crystal	space group	functional	formation energy [eV/atom]
potassium palladium sulfide K2PdS2	Immm, No. 71	r²SCAN	-1.09